Calculated properties

Calculations on an unsupported 5-cation-layer (111) slab cleaved from ferroelectric o-Hf0.5Zr0.5O2 (Pca21) (polar axis c, Hf and Zr in alternate planes, with 2 × (F⁻ added on the positive face and O replaced by F on the negative face) per 45 Å² cell) with r2SCAN+rVV10 (remark: not checked against measurements; includes the effect of the field from its faces' net charge) yield an excess stress per surface in the direction of the 7.14 Å cell edge (positive values tensile) of 3.39 N/m, an excess in-plane normal force per unit width per face perpendicular to the 7.14 Å cell edge (positive in tension) of 3.28 N/m and an unsigned excess shear stress τ per film face along the cell's 7.14 Å side of 1.24 N/m.